{"compound": "reaction MoO2I2(g) + 3/2 N2H4(g) → Mo(s) + 3/2 N2(g) + 2 H2O(g) + 2 HI(g)", "method": "rev-vdW-DF2", "remark": "this method missed its lab check, putting depositions too far uphill", "ΔE_rxn (electronic) [eV]": 0.26, "Gibbs free energy change at 200 °C for gaseous reactants and products each at 1 bar [eV]": -2.08, "Gibbs free energy change at 300 °C for gaseous reactants and products each at 1 bar [eV]": -2.49, "Gibbs free energy change at 400 °C for gaseous reactants and products each at 1 bar [eV]": -2.89}
{"compound": "BuPO3H2 adsorbed on Si0.5Ge0.5(100)-(2×1), with one H on each dimer atom", "system": "coverage 0.41 per nm², reacted: split into C4H10PO3 (on Si) and H (on Ge), 1 O-H bond opened", "method": "ωB97M-V//r2SCAN+rVV10", "remark": "not checked against measurements; one random arrangement of the alloy; other products may be lower", "ΔE_ads, reactive, from the gas phase (exothermic < 0) [eV]": -1.33}
{"compound": "wurtzite-structure AlN with an overall cation-site Sc fraction of 41.7% and the dopants placed only in every other basal plane", "system": "unstrained Al28Sc20N48 supercell", "method": "r2SCAN meta-GGA", "remark": "the same calculation in r2SCAN+rVV10 missed its lab check", "thickness coupling coefficient kt² [%]": 13.1}
{"compound": "second intermediate in the aqueous cleavage of the Si-Si bond of Si(SiH3)(OH)2-SiH3 (a cluster model of silicon) by F⁻ with NH4⁺", "system": "3 further explicit waters, etchant at 1 mol/L, its parts already together, associative path; at this point: with the bond broken and a new group on the center", "method": "ωB97M-V/SMD//B3LYP-D4", "IAO charge on the central Si atom [e]": 1.56, "IAO charge on the leaving Si [e]": -0.22, "Wiberg bond order (WBO) of the new silicon–fluorine bond": 0.60}
{"compound": "gas-phase dissociative electron attachment e⁻ + IrCp(thf) → Ir(thf)⁻ (as loosely held pieces) + Cp", "system": "thf: tetrahydrofuran", "method": "r2SCAN-D4//ωB97X-D3(BJ)", "remark": "not checked against measurements; a ground state's spin is unsure", "thermodynamic threshold energy at 0 K [eV]": 2.26}
{"compound": "pristine NiO(100) surface", "system": "reaction Ni* + TiF4(g) → [1 Ti in Ni's place, with 2 F adsorbed]* + NiF2(g) at a top Ni atom (originally bonded to 5 O), 1.38 nm² surface cell", "method": "ωB97M-V//r2SCAN+rVV10", "remark": "not checked against measurements", "ΔE_conv [eV]": 1.73}
{"compound": "MgO", "system": "Cr substitutional on Mg (CrMg), minimum-energy configuration at every charge state", "method": "HSE06 hybrid DFT", "remark": "the supercell may bias an open shell's anisotropy; not checked against measurements", "lowest eigenvalue of the elastic dipole tensor in charge state 0 (positive for lattice expansion) [eV]": 0.8, "second-largest principal component of the elastic dipole tensor for charge state 0 (positive if the defect expands the lattice) [eV]": 0.8, "P1 in the 0 charge state (elastic dipole principal values ordered P1 ≥ P2 ≥ P3, positive for dilatation of the crystal) [eV]": 7.6}
{"compound": "cubic In2O3", "system": "Re substitutional on In (ReIn), minimum-energy configuration at every charge state", "method": "r2SCAN meta-GGA", "remark": "the supercell may bias an open shell's anisotropy; not checked against measurements", "lowest of the three principal elastic dipole components, charge +2, Fermi level pinned to the VBM (positive = lattice dilation) [eV]": -3.2, "median eigenvalue of Pij for q = +2 and EF = Ev (positive = lattice expansion) [eV]": -2.7, "P_max(q = +2, EF = E_VBM), largest eigenvalue of the elastic dipole tensor (positive = expansion) [eV]": -2.4}
{"compound": "gas-phase dissociative electron attachment e⁻ + AlH2(OMe) → AlH2⁻ + OCH3", "method": "PBE0-D3(BJ)//ωB97X-D3(BJ)", "remark": "not checked against measurements", "thermodynamic threshold energy at 0 K [eV]": 3.64}
{"compound": "neutral He atom interacting with a neutral Ca atom in vacuum", "system": "lowest-energy state found, classical scattering from the repulsive branch, as a function of c.m. collision energy", "method": "scalar-relativistic ωB97M-V", "remark": "not checked against measurements", "momentum-transport cross section for collisions at 100 eV [Å²]": 1.31, "momentum-transport cross section for collisions at 300 eV [Å²]": 0.585, "momentum-transport cross section for collisions at 1000 eV [Å²]": 0.207, "momentum-transport cross section for collisions at 3000 eV [Å²]": 0.0619}
{"compound": "gas-phase reaction AlCl2(NHEt) → AlCl2(NH2) + C2H4", "method": "CCSD(T)//PBE0-D3(BJ)", "remark": "not checked against measurements", "ΔrH(298 K) [kJ/mol]": 60.0}
{"compound": "C-type Dy2O3", "system": "interstitial F (F_i), dopant-favourable growth limit, μ_F − μ_F(elemental) = -3.54 eV", "method": "r2SCAN with HSE06 band edges + a polaron self-interaction correction", "remark": "a lower state may be missing; the guest's 4f shell is frozen; not checked against measurements", "formation energy E_f of the defect with charge 0 for a Fermi level at the top of the valence band [eV]": 1.77}
{"compound": "bare monoclinic HfO2(001)", "system": "ordered monolayer of the thiol C10H5F17S (R-SH → RS* + H*, R = 1H,1H,2H,2H-perfluorodecyl, H* on a surface anion), 3.79 molecules per nm², 1 per cell", "method": "rev-vdW-DF2", "remark": "this kind of calculation missed its lab check; such tilts were far too large", "off-normal tilt of the molecular chains [deg]": 21}
{"compound": "CH3CH(CH3)OH adsorbed on Ni(111)", "method": "RPBE//rev-vdW-DF2", "remark": "the same calculation in rev-vdW-DF2 missed its lab check", "adsorption energy (negative values indicate binding) [eV]": 0.09, "ΔE_form with CH4, H2O and H2 gases as the energy reference [eV]": 2.68}
{"compound": "amorphous Si3N4 with 4.3×10¹⁴ cm⁻² NH2 and 4.3×10¹⁴ cm⁻² NH", "system": "reaction RuO4 → RuO4* (in which the surface's Si-N bond parts) at a full inhibitor layer of trichloro(propyl)silane (bound by Si(nPr)Cl3 + H* → SiC3H7Cl2* + HCl; 2.6 per nm²), A = 1.16 nm², P = 10 Pa", "method": "transition-state theory on HSE06-D3(BJ)//r2SCAN+rVV10", "remark": "not checked against measurements; from a constrained structure, not a true saddle; its edge-sharing tetrahedra may be unusually reactive; its electronic state is in doubt; one patch of a glass that a learned potential made; the slab has a lower form; with estimated vibrations", "log10[k(250 °C)/s⁻¹] for the adsorbed precursor state reacting": -29.1}
{"compound": "TaC", "space_group": "Fm-3m", "system": "randomly located tantalum vacancy defects (V_Ta), Ta-site fraction 24%, overall site fraction 12.0/100", "method": "DFT (PBEsol)", "remark": "some light atoms bonded to each other", "density of states at the Fermi level [states/(eV atom)]": 0.31}
{"compound": "Zn in place of one Si atom 4.2 Å below the Si-terminated MnP-type RhSi(011) surface", "system": "axes b < a < c", "method": "rev-vdW-DF2", "height of the zinc atom over the uppermost atoms of the pristine surface [angstrom]": -4.25, "Zn offset from the lattice site [angstrom]": 0.09, "distance between Zn and the closest Rh atom [angstrom]": 2.48, "distance between Zn and the closest Si atom [angstrom]": 2.66, "partial charge on Zn from Bader analysis [e]": 0.33, "maximum relaxation distance of any host atom [angstrom]": 0.14}
{"compound": "6-atom tungsten nucleus on the surface of monolayer WSe2", "system": "lowest-energy structure found, unreacted with the surface", "method": "DFT (PBEsol)", "remark": "the same calculation in r2SCAN+rVV10 missed its lab check; rests on an intact structure that is metastable against reacting with the surface", "−E_form per atom of the adsorbed cluster, relative to isolated adatoms (positive = stable) [eV]": 4.24, "E_detach (one atom to an isolated adatom) [eV]": 5.97, "fragmentation energy into adsorbed clusters of 4 and 2 atoms [eV]": 6.97}
{"compound": "H-containing amorphous SiBCN (8 at.% H, simulated as Si28B24N54C8H10)", "system": "one He atom, at one cell's bottleneck, in a ring of 3 Si, 4 B, 1 C and 6 N atoms, centred 1.46 Å from the nearest atom of the undisturbed glass, closest contact He to H 1.74 Å, at the transition state", "method": "r2SCAN+rVV10", "remark": "the glass is a bond-switching model", "Bader effective charge of helium [e]": -0.03, "max. atomic displ. (host atoms) [angstrom]": 0.30, "glass deformation energy E_def [eV]": 0.07}
{"compound": "CoSi2", "space_group": "Fm-3m", "system": "free-standing (111) nanofilm (thickness 2.45 nm), 24-atomic-layer slab, both surfaces Si-terminated, unrelaxed spacing of 0.77 Å to the subsurface Co layer, T = 300 K, transport along [1-21]", "method": "RPBE on rescaled r2SCAN geometries", "remark": "not checked against measurements", "width-normalised ballistic conductance for a chemical potential shift of -0.2 eV [G₀/nm]": 26.0, "width-normalised ballistic conductance for a chemical potential shift of -0.1 eV [G₀/nm]": 23.8, "width-normalised ballistic conductance for a chemical potential shift of +0.1 eV [G₀/nm]": 22.9, "width-normalised ballistic conductance for a chemical potential shift of +0.2 eV [G₀/nm]": 20.4}
{"compound": "a-InGaZnO4", "system": "Ga atom (bonded to 4 O; 3.45 Å from the defect) at interstitial H (charge -1; as a hydroxyl; nearest metals Zn at 2.4 Å, Ga at 2.4 Å, Zn at 2.7 Å, In at 3.1 Å and In at 3.3 Å)", "method": "r2SCAN meta-GGA", "remark": "such values missed their lab check; a learned potential made the glass; metals trap two of the electrons, and in HSE06 such forms are almost never as stable as charge +1; includes a lasting rearrangement of the glass", "⁷¹Ga C_Q [MHz]": -17.9, "electric-field-gradient (EFG) asymmetry η": 0.85}
{"compound": "gas-phase reaction Ge(OtBu)4 → Ge(OH)(OtBu)3 + Me2C=CH2", "method": "transition-state theory on PBE0-D3(BJ)", "remark": "not checked against measurements", "common logarithm of the unimolecular rate coefficient in the high-pressure limit (s⁻¹), 200 °C": -10.2, "common logarithm of the unimolecular rate coefficient in the high-pressure limit (s⁻¹), 300 °C": -5.9, "common logarithm of the unimolecular rate coefficient in the high-pressure limit (s⁻¹), 400 °C": -2.8}
{"compound": "gas-phase DEA channel YCl3(C2H4) + e⁻ → YCl3⁻ + C2H4", "method": "ωB97M-V//ωB97X-D3(BJ)", "remark": "not checked against measurements", "thermodynamic threshold energy at 0 K [eV]": -0.64}
{"compound": "otherwise clean Si0.75Ge0.25(001)(2×1) of an unrelaxed epilayer lattice-locked to silicon, −1.0% biaxial strain", "system": "reaction H* + H* → H2(g) (recombinative desorption) at neighbouring atoms of two dimers in one row (Ge-H and Ge-H), 2.36 nm² surface cell", "method": "transition-state theory on rev-vdW-DF2//r2SCAN+rVV10", "remark": "r2SCAN+rVV10 missed its lab check on barriers; one random arrangement of the alloy", "base-10 logarithm of the barrier-crossing rate constant in s⁻¹ at 400 °C": 4.8, "base-10 logarithm of the barrier-crossing rate constant in s⁻¹ at 600 °C": 6.8, "base-10 logarithm of the barrier-crossing rate constant in s⁻¹ at 800 °C": 8.0, "base-10 logarithm of the barrier-crossing rate constant in s⁻¹ at 1000 °C": 8.9}